| compound | symmetry | system | method | calculated smallest direct gap [eV] |
|---|---|---|---|---|
| LiIrS2 | P3m1 | - | GW (G₀W₀@r2SCAN) | 2.241 |
| TiSnS<sub>4</sub> | P-3m1 | biaxially strained by +2.25% in the (0001) plane | HSE06+D3(BJ) | 1.307 |
| CaWO<sub>4</sub> (calcium tungstate) | I4<sub>1</sub>/a | -1.5% uniaxial deformation along [001] | DD-RSH-CAM | 7.477 |
| Sr<sub>2</sub>SSe | P4/mmm | (110) plane strained biaxially by -2.25%, remaining dimensions unchanged | HSE06 | 3.139 |